First-principles data

At the r²SCAN + SOC level, cubic Rb2CaMnCl6 (Fm-3m) shows an orbital magnetic moment of manganese with spins along [1 1 −1] of 0.004 μB and an orbital magnetic moment of manganese with spins along [1 −1 0] of 0.004 μB.